Simulation summary

formula	symmetry	method	theoretical bandgap energy [eV]
Li6Cu4Be5Sn4SiS20	I-4	r²SCANh	2.68
Ga<sub>5</sub>SbAs<sub>4</sub>	P2<sub>1</sub>	HSE06	1.28
Ag<sub>16</sub>PdTa<sub>15</sub>O<sub>47</sub>F	P1	r²SCANh	2.07
LiInSiTeSe<sub>3</sub>	P1	HSE06	2.55